Calculated properties

formula, space group, case, functional, result
Sc2HfIr3Ge3, "Amm2, orthorhombic", -, r²SCAN, quadrupole coupling size (Hf) 410 MHz; highest NQR line (Hf) 87.9 MHz
C9H18Cl2N6OS, P-1, -, r²SCAN+rVV10 shifted to the HSE06 gap, Abbe number 12
Sc3CNS, P-3m1, -, r²SCAN, universal anisotropy index 0.12
Cu3Ga3Te4Se2, "C2, monoclinic", "neutral gallium vacancy (V_Ga), Wyckoff 4c, x = 0.12, y = 1.0, z = 0.86, gallium-rich", r²SCAN+rVV10, unrelaxed formation energy 2.46 eV